First-principles data

r²SCAN+SOC predicts that BaTi₂TeO₈ [C2/m] has a valence spin splitting of 0.00 meV, a valence spin splitting coefficient α of 0.00 eV Å, a conduction spin splitting of 0.00 meV and a conduction spin splitting coefficient α of 0.00 eV Å.
r2SCAN meta-GGA predicts that In2Ga4Sn3 [C2/m] has a field gradient Vzz (In) of -6.59 ×10²¹ V/m², a field gradient's asymmetry (In) of 0.20, a quadrupole coupling size (In) of 123 MHz and a highest NQR line (In) of 20.4 MHz.
r²SCAN+rVV10 gives La7ZnCl12 [R-3] a hole mass (in the ab plane) of 5.6 m_e and a hole mass (along c) of 0.18 m_e.
r2SCAN meta-GGA gives Li₈Rh₄O₁₁ [P1] a states at the Fermi level per eV per atom of its element (Rh 4d) of 0.81 and a states at the Fermi level per eV per atom of its element (O 2p) of 0.19.
r2SCAN meta-GGA gives ordered Hf₀.₂₅Ti₀.₇₅Zn₂ [P3m1] a computed band gap of 0.0 eV.
r2SCAN meta-GGA gives Pu₃O₅N [C2/c] a formation energy of -3.1 eV/atom.
r2SCAN meta-GGA predicts that TaNi₄Pd [F4̄3m] has an interband ε2 (3 eV) of 23 and an interband ε2 (5 eV) of 8.6.
r²SCAN+rVV10 gives K₄BiPu₃Se₈ [R3̄m] an other spins edge below the valence band top of 1.14 eV and an other spins edge above the conduction band bottom of 0.67 eV.
r²SCAN shifted to the HSE06 gap gives tetragonal double perovskite Ba₂HoTaO₆ a refractive index at 589 nm (across c) of 2.05 and a refractive index at 589 nm (along c) of 2.06.
r2SCAN meta-GGA gives Y₂Cu₂Sb [P4/mbm] an absorption of a small sphere in water (400 to 700 nm) of 16 μm²/μm³ and an absorption of a small sphere in water (700 to 1350 nm) of 5.2 μm²/μm³.
r2SCAN meta-GGA gives FeCo₅ [C2/m] a field gradient Vzz (Fe) of 1.01 ×10²¹ V/m² and a field gradient's asymmetry (Fe) of 0.15.
r2SCAN meta-GGA gives Er₂Cr₂C₃ [C2/m] a largest spin moment within a sphere without 4f moments of 0.75 μB.
r2SCAN meta-GGA predicts that CaPd₂In [P6₃/mmc] has a width of hyperbolic range of 0.00 eV and a mean interband ε2 from 800 to 2500 nm of 21.
r2SCAN meta-GGA predicts that Ba₄InSi [P1̄] has a net magnetic moment of 0.0 μB/atom.
r2SCAN meta-GGA gives RaNbO₃ [Pm3̄m] an electrons per atom (filled shells, Nb 4d) of 2.9, a band centre from the Fermi level (filled shells, Nb 4d) of -4.84 eV, an electrons per atom (filled shells, O 2p) of 4.9 and a band centre from the Fermi level (filled shells, O 2p) of -5.47 eV.
r2SCAN meta-GGA gives CoNi₅Zn₄ [P4/mmm] a field gradient Vzz (Co) of 3.95 ×10²¹ V/m², a field gradient's asymmetry (Co) of 0.00, a quadrupole coupling size (Co) of 40.1 MHz and a highest NQR line (Co) of 8.59 MHz.